PBE+D3(BJ) run on HgSiCSe (R3m), 2D sheet, 2 ML finished: mean distance to the nearest neighbour = 2.072 Å, height between the outermost atoms = 9.641 Å, mean spacing of the layers = 6.344 Å
DFT-PBE run on Ru-Pt-Ni-Al compound Ru2Pt2NiAl5 (P4mm), (110) surface, 6.5 Å thin film finished: mean distance to the nearest neighbour = 2.536 Å, distance between the film's outermost nuclei = 4.694 Å, shortest distance between two atoms = 2.400 Å
DFT-PBEsol run on BaCl2, (001) film, about 9 Å thick, with F for the outermost Cl finished: mean distance to the nearest neighbour = 2.863 Å, height between the outermost atoms = 6.905 Å, distance from a replaced site to the nearest atom of the rest of the film = 2.677 Å
DFT-PBEsol run on Ti-Mo-Al compound Ti2MoAl (Fm-3m), (110) surface, 6.7 Å thin film finished: mean distance to the nearest neighbour = 2.654 Å, distance between the film's outermost nuclei = 4.442 Å, shortest distance between two atoms = 2.577 Å
DFT-PBE run on zirconium molybdenum nitride (ZrMoN2) (P-6m2), (11-20) surface, 4.5 Å thin film finished: mean distance to the nearest neighbour = 2.054 Å, distance between the film's outermost nuclei = 3.048 Å, shortest distance between two atoms = 2.023 Å
PBE+D3(BJ) run on hafnium zirconium tantalum selenide (HfZrTaSe6) (Cm), 2D sheet, 2 ML finished: mean distance to the nearest neighbour = 2.631 Å, height between the outermost atoms = 9.379 Å, mean spacing of the layers = 6.090 Å
DFT-PBEsol run on tetragonal CsO2 (I4/mmm), (001) surface, 17.9 Å film finished: mean distance to the nearest neighbour = 1.854 Å, distance between the film's outermost nuclei = 15.54 Å, shortest distance between two atoms = 1.339 Å
PBE+D3(BJ) run on TiSSe (P3m1), 2D sheet, 3 ML finished: mean distance to the nearest neighbour = 2.452 Å, height between the outermost atoms = 14.50 Å, mean spacing of the layers = 5.702 Å
DFT-PBE run on Rh-Pt-Al compound RhPtAl2 (P4/mmm), (110) surface, 6.6 Å thin film finished: mean distance to the nearest neighbour = 2.577 Å, distance between the film's outermost nuclei = 4.504 Å, shortest distance between two atoms = 2.496 Å
DFT-PBE run on manganese gallium germanide (MnGaGe) (P4/nmm), (001) surface, 17.6 Å thin film finished: mean distance to the nearest neighbour = 2.579 Å, distance between the film's outermost nuclei = 15.70 Å, shortest distance between two atoms = 2.513 Å
DFT-PBE run on Pb-Sn-Bi compound PbSnBi2 (P3m1), (11-20) surface, 10.1 Å thin film finished: mean distance to the nearest neighbour = 3.116 Å, distance between the film's outermost nuclei = 7.780 Å, shortest distance between two atoms = 3.071 Å
DFT-PBE run on hcp Rh, (0001) surface, 4.4 Å thin film finished: mean distance to the nearest neighbour = 2.642 Å, distance between the film's outermost nuclei = 2.123 Å, shortest distance between two atoms = 2.642 Å
DFT-r2SCAN run on cubic CdF2, (111) surface, 6.2 Å thin film finished: mean distance to the nearest neighbour = 2.341 Å, distance between the film's outermost nuclei = 4.703 Å, shortest distance between two atoms = 2.340 Å
DFT-PBE run on GaAl3PAs3 (Cm), (010) surface, 4.0 Å thin film finished: mean distance to the nearest neighbour = 2.371 Å, distance between the film's outermost nuclei = 2.589 Å, shortest distance between two atoms = 2.304 Å
DFT-PBEsol run on chalcopyrite CuGaTe2, (110) surface, 8.5 Å thin film finished: mean distance to the nearest neighbour = 2.531 Å, distance between the film's outermost nuclei = 6.991 Å, shortest distance between two atoms = 2.473 Å
rev-vdW-DF2 run on O1-NiO2 (P-3m1), sheet, 1 layer finished: mean distance to the nearest neighbour = 1.875 Å, height between the outermost atoms = 1.891 Å, lattice constant a = 2.804 Å
DFT-PBEsol run on alumotantite (AlTaO4), (010) surface, 11.3 Å thin film finished: mean distance to the nearest neighbour = 1.837 Å, distance between the film's outermost nuclei = 10.06 Å, shortest distance between two atoms = 1.771 Å
DFT-PBE run on iron nitride (Fe2N) (Pbcn), (001) surface, 9.5 Å thin film finished: mean distance to the nearest neighbour = 1.873 Å, distance between the film's outermost nuclei = 8.137 Å, shortest distance between two atoms = 1.849 Å
DFT-PBE run on PbSnSSe (R3m), (11-20) surface, 4.3 Å thin film finished: mean distance to the nearest neighbour = 2.694 Å, distance between the film's outermost nuclei = 2.097 Å, shortest distance between two atoms = 2.626 Å
rev-vdW-DF2 run on GeI2 (R-3m), 2D sheet, 3 ML finished: mean distance to the nearest neighbour = 3.018 Å, height between the outermost atoms = 17.41 Å, mean spacing of the layers = 6.937 Å
DFT-PBE run on cobalt nickel silicide (CoNiSi2) (Pmm2), (110) surface, 4.4 Å thin film finished: mean distance to the nearest neighbour = 2.305 Å, distance between the film's outermost nuclei = 2.340 Å, shortest distance between two atoms = 2.264 Å
DFT-PBEsol run on Ag-Pd-Sn compound Ag2PdSn (P3m1), (11-20) surface, 6.1 Å thin film finished: mean distance to the nearest neighbour = 2.678 Å, distance between the film's outermost nuclei = 5.202 Å, shortest distance between two atoms = 2.617 Å
DFT-PBEsol run on Mg-Cu compound MgCu (P4mm), (110) surface, 4.4 Å thin film finished: mean distance to the nearest neighbour = 2.522 Å, distance between the film's outermost nuclei = 3.300 Å, shortest distance between two atoms = 2.341 Å
DFT-PBEsol run on CoNiSi4 (Pmmn), (100) surface, 5.7 Å film finished: mean distance to the nearest neighbour = 2.292 Å, distance between the film's outermost nuclei = 3.859 Å, shortest distance between two atoms = 2.274 Å